Simulation summary

When fourfold-coordinated vacancy adjacent to Al in HfO₂ at Δμ(O) = −3 eV is calculated with VASP (PBEsol, Makov-Payne), the thermal ionization energy of the first trapped electron is 1.10 eV, the relaxation energy E_rel of the first electron is 1.21 eV and the effective electron correlation energy U is 0.179 eV.